Computed values

Calculations on an N atom (in C4H13N2Si; bonded to 2 H and Si) of the adsorbed product of the step N-SiH2(NEt2)* + NH2 → N-SiH(NH2)(NEt2)* + H (earlier: SiH2(NEt2)2 binds at N-H and loses NEt2 as HNEt2) on β-Si3N4(0001) slab terminated by 6.0 NH2 and 6.0 NH per square nanometer of surface (adsorbed at an areal density of 0.67/nm²) with HSE06 ΔSCF on r²SCAN+rVV10 geometries (remark: not checked against measurements; the product may have lower forms) yield a core-level N 1s binding-energy shift (relative to N bonded to 2 C and Si in gaseous SiH2(NEt2)2) of -0.85 eV. With rev-vdW-DF2//r²SCAN+rVV10, we obtain for the reaction O-Cu(dmap)* + N2H4 → O-Cu(NHNH2)* + Hdmap (co-reactant's ligand exchange; following O-H* + Cu(dmap)2 → O-Cu(dmap)* + Hdmap; the grafted Cu is bonded to one O and one OH of the surface; dmap = 1-dimethylamino-2-propoxo) on α-cristobalite SiO2(101) surface with a single-silanol density of 4.9 nm⁻² (lateral cell area of 1.63 nm²) (remark: not checked against measurements; the reference surface relaxed to a lower form) an adsorption energy before reaction (negative if bound) of -0.89 eV, a reaction energy (from the separated reactants to the separated products) of 0.67 eV, a reaction energy (from the separated reactants to the separated products, at the best site found) of 0.34 eV, a reaction energy (from the separated reactants to the adsorbed products, before desorption) of -0.32 eV and a desorption energy of the gaseous product of 0.98 eV. With HISS, we obtain for the As_Ga point defect near the Al2O3/As-terminated In0.5Ga0.5As(001) heterointerface (in In0.5Ga0.5As, 5.4 Å off interface 2, lower face (001) of In0.5Ga0.5As terminated by As against Al2O3, bonded to 4 As) (remark: one site in one model; not converged with the cell's size; the same calculation in HSE06 missed its lab check) an effective correlation energy U (charge -1) of -0.36 eV. With DD-r²SCAN, we obtain for the Os_Ti defect in tetragonal SrTiO3 (I4/mcm, no. 140) (total magnetic moment 1 μB for q = -1 and 0 μB for q = -2) (remark: depends on the cell's size; may include a distortion of the host itself) a transition level above valence band (-1/-2) of 3.29 eV and a transition level below conduction band (-1/-2) of 0.46 eV. With DFT (LDA), we obtain for a CuInP2S6-type monolayer of AgSbP2Se6 (relaxed from a polar start, dipole pointing down) (remark: the same calculation in r2SCAN+rVV10 missed its lab check) a height of the mobile cation above the layer's middle of 0.561 Å. Calculations on an O atom (neighbours Zn at 1.97 Å (which has 4 O), In at 2.18 Å (6 O), In at 2.21 Å (5 O), In at 2.27 Å (4 O); 2.56 Å from the defect) at an O vacancy with one H 3.7 Å away (charge 0; as H on metal; the missing O was bonded to 2 In and 1 Ga; the metals nearest to the vacant site are In at 2.0 Å, Zn at 2.2 Å, Zn at 2.6 Å, Zn at 2.7 Å and Ga at 2.9 Å) in amorphous InGaZnO4 (cooled at 270 K/ps) with DFT (r2SCAN) (remark: a learned potential made the glass; it may ionize in a larger cell) yield a net s spin on the atom (in its PAW sphere) of 0.015 electrons and a net p spin on the atom (in its PAW sphere) of 0.072 electrons. With r²SCAN+rVV10, we obtain for a top Al atom (originally bonded to 6 F) carrying 3 CH3COO (the surface has 3 F fewer) on α-AlF3(01-12) at its sixfold-coordinated site (A = 1.92 nm² per surface cell) (remark: a state may be metastable) a Bader charge of the Al atom of 2.64 e, a total Bader charge of the ligands of -2.52 e, an outward displacement of the Al atom of -0.01 Å, a length of the Al atom's shortest bond to the surface of 1.79 Å and a number of the Al atom's remaining bonds to the surface of 3. With PBE0-D3(BJ)/SMD//B3LYP-D4, we obtain for the F⁻-mediated oxidation of the Si-Si linkage of cluster SiH2F-SiH3 (silicon model) by H2O2 in H2O (multi-step oxidation pathway, 3 extra explicit waters, 1 mol L⁻¹ pre-associated etchant) (remark: this method missed its lab check; no saddle was found, so a constrained structure stands in for it) a Gibbs energy of the first transition state relative to the separated reactants (Si-O forms and H transfer, 25 °C) of 39.3 kJ/mol. With RPBE//r²SCAN+rVV10, we obtain for the ligand transfer F* + ZrCl4 → Cl* + ZrFCl3, which hands Cl to a top Zn atom (originally bonded to 4 F and 1 O) on fluorine-passivated wurtzite ZnO(10-10) with 11.9 fluorine atoms per nm² (A = 1.34 nm² per surface cell) (remark: not checked against measurements; the surface is metastable, as it has a lower form) a reaction energy (from the separated reactants to the separated products) of -0.62 eV, a reaction energy (from the separated reactants to the adsorbed products, before desorption) of 0.06 eV and a desorption energy of the gaseous product of -0.68 eV. Calculations on a short-circuited TaN(111)/Hf0.5Zr0.5O2(001)/TaN(111) capacitor with a polar Pca2_1 film and Ta-terminated electrodes (8 cation planes thick, ordered alloy, rock-salt TaN strained to fit the film, abrupt single-domain model, polarization counted from cubic fluorite, with 1/2 F added for each outermost cation at its top interface) with r²SCAN+rVV10 (remark: not checked against measurements; an electrode reconstructed; such voltages were far off in lab checks, mostly with the wrong sign) yield a built-in voltage (top electron barrier minus bottom, at zero displacement field) of -0.32 V. Calculations on the reaction Si-H + HBr → Si-Br + H2 of one molecule with one Si-H bond in silicon-rich hydrogenated amorphous silicon nitride (SiN:H) with 13% H (modelled as Si52N56H16) (lowest found in a search over such bonds) with r²SCAN on r²SCAN+rVV10 geometries (remark: the same calculation in r2SCAN+rVV10 missed its lab check on reaction energies; the glass is a bond-switching model) yield a reaction energy (from the free gas and the empty glass, with the by-product removed to the gas, negative if favourable) of -1.12 eV. Calculations on an ordered monolayer of the phosphonic acid C11H26NO3P (R-PO(OH)2 → RPO3H* + ½ H2, R = 11-aminoundecyl) on bare TiN(100) (3.2 molecules per nm², 2 per cell) with rev-vdW-DF2 (remark: this kind of calculation missed its lab check) yield a monolayer thickness (from the uncoated surface's top atom to the molecules', not counting H) of 11.4 Å. Calculations on an isolated slab with 8 metal-atom layers built from bulk P42/nmc Hf0.5Zr0.5O2 in the (100) orientation (Miller indices referred to a 3.6 × 3.6 × 5.2 Å cell, alternating Hf and Zr planes, 1 O adsorbed as peroxide per 37 Å² cell on each surface) with HSE06 on r²SCAN+rVV10 geometries (remark: not checked against measurements; the bare film is only metastable; it may have no barrier to the lower form; only metastable) yield an energy change from the bare film (per O added as a peroxide, taking up O2, negative if favorable) of 0.212 eV and a change in ionisation energy from the bare film (from the bulk band edge, mean of both faces) of -0.21 eV. Calculations on the band of the rock of CH3 bonded to Si (mixed with the antisymmetric Si-C stretch of CH3 bonded to Si; the 2nd highest in wavenumber of 3 such; 2 modes per cell) at the reacting site after the step N-H* + SiMe3(NMe2) → N-SiMe3* + HNMe2 on GaN(10-10), with one NH2 on each top Ga and one H on each top N (1.0 nm² cell) with rev-vdW-DF2 (remark: not checked against measurements; the product may have lower forms) yield an infrared intensity (per cell, field normal to the surface) of 3.6 km/mol. Calculations on gaseous CrO(OH) (name: hydroxooxochromium) with binary-encounter-Bethe (BEB) theory on G0W0 levels//ωB97X-D3(BJ) (remark: not checked against measurements) yield an electron-impact ionization rate coefficient (Maxwellian electrons, kT = 2 eV) of 1.7e-16 m³/s, an electron-impact ionization rate coefficient (Maxwellian electrons, kT = 3 eV) of 1.4e-15 m³/s, an electron-impact ionization rate coefficient (Maxwellian electrons, kT = 5 eV) of 9.1e-15 m³/s and an electron-impact ionization rate coefficient (Maxwellian electrons, kT = 10 eV) of 4.7e-14 m³/s. With G0W0@ωB97X-D3(BJ)//ωB97X-D3(BJ), we obtain for gaseous InMe2(SH) (name: dimethyl(sulfanyl)indium) (remark: not checked against measurements) a binding energy of occupied level 2 (counted from the highest, with levels of like energy grouped) of 9.7 eV, a binding energy of occupied level 3 (counted from the highest, with levels of like energy grouped) of 9.9 eV, a binding energy of occupied level 4 (counted from the highest, with levels of like energy grouped) of 12.8 eV, a binding energy of occupied level 5 (counted from the highest, with levels of like energy grouped) of 14.1 eV, a binding energy of occupied level 6 (counted from the highest, with levels of like energy grouped) of 14.1 eV and a binding energy of occupied level 7 (counted from the highest, with levels of like energy grouped) of 21.7 eV. With DFT (r2SCAN), we obtain for an unsupported Ø 0.59 nm nanowire with [100] axial orientation, made of ZrSi2 (Cmcm, no. 63) (modeled as a periodic Zr2Si4 cell of 6 atoms) (remark: magnetic here, unlike the bulk, perhaps spuriously) a density of states at the Fermi level of 0.262 states/(eV atom). Calculations on an As dangling bond (backed by two Ga and one As) with S in place of the As near the interface of Al2O3 on As-terminated GaAs(001) (1.2 Å into GaAs from its As-terminated (001) underside, which forms interface 2 with Al2O3) with DFT (r2SCAN) (remark: one site in one model; the same calculation in HSE06 missed its lab check) yield a transition level above valence band of GaAs (0/-1) of 0.56 eV and a transition level above valence band of GaAs (-1/-2) of 0.72 eV. With hybrid DFT (HSE06), we obtain for the Ir_In defect in c-In2O3 (on In bonded to 6 O at 2.18 Å on average, magnetization 2 μB per cell at charge +2 and 1 μB per cell at charge +1) (remark: such barriers missed their lab check, and real ones can be far lower) a Marcus capture barrier (electron capture at charge +2) of 0.15 eV. Calculations on the reaction Rh(hfac)(CO)2* → Rh(CO)2* + hfac* on Rh(211) precovered with 11.2 B per nm² (1.78 nm² cell, hfac: hexafluoroacetylacetonate) with RPBE//rev-vdW-DF2 (remark: the surface itself rearranges; DFT didn't follow the whole path) yield an activation barrier from the adsorbed reactant of 0.55 eV and an energy of the transition state relative to the gas-phase reactant of 0.01 eV. With r²SCAN+rVV10, we obtain for (Sr, Ti)-codoped w-AlN with Sr on 4.17% and Ti on 4.17% of cation sites (unstressed, one Al44Sr2Ti2N48 SQS, uniform polarity inversion across the flat-layer hexagonal state) a volume per cation site (at the transition state) of 20.40 Å³, a c/a ratio (at the transition state) of 1.286 and a calculated band gap (at the transition state) of 1.79 eV. With DD-PBE0 on HSE06 geometries, we obtain for Ga on Al's site next to Ge on Al's site in wurtzite AlN (P63mc) (charge 0, spin 1/2, about Cs symmetry) (remark: this charge is never the stable one) a net spin on all the Al atoms of 0.18 electrons, a net spin on all the Ga atoms of 0.00 electrons, a net spin on all the Ge atoms of 0.27 electrons and a net spin on all the N atoms of 0.54 electrons. Calculations on SiH3CH3* ⟶ CH3* + SiH3* on Ni/Si-terminated NiSi(111) with a CH2CHCH2 areal density of 1.7 per nm² (lateral cell area: 1.16 nm²) with optB88-vdW//rev-vdW-DF2 (remark: the same calculation in rev-vdW-DF2 missed its lab check on clean surfaces' barriers) yield an activation barrier from the adsorbed reactant of 1.09 eV, a reverse activation barrier from the separately adsorbed products of 2.26 eV and an energy of the transition state relative to the gas-phase reactant of 0.67 eV. With rev-vdW-DF2, we obtain for atomic H adsorbed on Al-terminated γ-TiAl(110) precovered with 21.2 F per nm² (lateral cell area: 1.37 nm²) (remark: this method missed its lab check on clean surfaces; the surface itself rearranges; the layer rearranges into a lower form than its reference; an adsorbed state may be short-lived; may include a further rebuilding of the surface; the layer is metastable) a formation energy (against H2(g)) of -0.21 eV and a change in adsorption energy from the clean surface (positive if weaker) of 0.36 eV. With optB88-vdW//rev-vdW-DF2, we obtain for CH2CHCH2 adsorbed on Si-terminated RhSi(011) (MnP type, axes b < a < c) carrying 6.3 preadsorbed Cl per nm² (lateral cell area: 1.58 nm²) (remark: the same calculation in rev-vdW-DF2 missed its lab check on clean surfaces) a formation energy (against CH4(g) and H2(g)) of 2.75 eV and a change in adsorption energy from the clean surface (positive if weaker) of 0.64 eV. Calculations on SiHCl3(a) → SiHCl2(a) + Cl(a) on Ti5Si3(0001)-Si/Ti with harmonic transition-state theory on optB88-vdW//rev-vdW-DF2 (remark: the same calculation in rev-vdW-DF2 missed its lab check on barriers; the program warned about an electronic state; the saddle has no imaginary mode on a rigid slab; the barrier may be too low, as DFT didn't follow the whole path; it probably has a faster way to split) yield a log10 of the forward rate constant in s⁻¹ (200 °C) of 12.6, a log10 of the forward rate constant in s⁻¹ (300 °C) of 12.7, a log10 of the forward rate constant in s⁻¹ (400 °C) of 12.8 and a log10 of the backward rate constant in s⁻¹ (300 °C, per site at unit coverages) of -3.4. With HSE06 on r²SCAN geometries, we obtain for an O atom (bonded to 1 In and 3 Zn at 1.91 to 2.26 Å) in In-Zn-O in the amorphous phase (In:Zn at. ratio 5:1) (defect-free, melt-quenched sample 3) (remark: such values missed their lab check; a learned potential made the glass) a quadrupole coupling C_Q of ¹⁷O of -2.89 MHz. With LAK with a full core hole on r²SCAN geometries, we obtain for an O atom (neighbours Ga at 1.89 Å (which has 5 O), Ga at 2.07 Å (5 O), In at 2.09 Å (5 O), In at 2.22 Å (6 O); 3.97 Å from the defect) at an O vacancy (charge +2; the missing O was bonded to 2 In and 1 Ga; nearest metals Ga at 2.1 Å, In at 2.4 Å, In at 2.7 Å, Ga at 3.0 Å and Ga at 3.4 Å) in In-Ga-O in the amorphous phase (In:Ga at. ratio 1:2) (remark: such values missed their lab check; a learned potential made the glass) a shift of the onset of the O K-edge absorption (relative to the same atom without the defect) of 0.72 eV and a shift of the centroid of the O K-edge absorption (relative to the same atom without the defect) of 0.48 eV. Calculations on the mean spectrum of 8 random O atoms in Ga-Zn-O in the amorphous phase (Ga:Zn at. ratio 2:1) (pristine, quenched model 8, 1 eV broadening, energies calibrated against the measured ZnO peak) with r²SCAN with a full core hole (remark: such values missed their lab check; a learned potential made the glass) yield an onset of the O K-edge absorption (where the cross-section reaches 0.25 Mb) of 532.61 eV, a centroid of the O K-edge absorption (over 528 to 548 eV) of 538.77 eV and a peak energy of the O K-edge absorption (the only peak) of 535.0 eV. Calculations on Sn in solid solution in MoC (P-6m2, no. 187) (chemical-potential range limited by precipitation of the pure elements or by vacancies forming spontaneously, without other compounds as competing phases) with optB86b-vdW on r²SCAN geometries (remark: not checked against measurements) yield an equilibrium activation energy of diffusion as an interstitial, from its most stable site (Mo-rich) of 9.04 eV and an equilibrium activation energy of diffusion as an interstitial, from its most stable site (C-rich) of 9.49 eV. With DD-RSH-CAM, we obtain for Ti on In's site in InAl3As4 (P-43m) (an ordered alloy) a distance from the Ti atom to its nearest neighbour, As (charge +1) of 2.47 Å, a displacement of the Ti atom from the lattice site (charge +1) of 0.02 Å, a distance from the Ti atom to its nearest neighbour, As (charge 0) of 2.54 Å, a displacement of the Ti atom from the lattice site (charge 0) of 0.01 Å, a distance from the Ti atom to its nearest neighbour, As (charge -1) of 2.59 Å and a displacement of the Ti atom from the lattice site (charge -1) of 0.00 Å. Calculations on a surface O atom (bonded to 3 Ru, and to Si of the adsorbate; 0.1 Å above the adsorbate-free surface's top heavy atom) beside intact adsorbed SiBr4 on Ru(0001)-p(2×2)-O (θ = 1/4, hcp sites) (adsorbed at an areal density of 0.99/nm²) with RPBE ΔSCF on r²SCAN+rVV10 geometries (remark: its lab check passed, but had no case like this; at best metastable, as a reacted form is lower) yield a core-level O 1s binding energy (from the Fermi level, calibrated to one measured line) of 531.50 eV.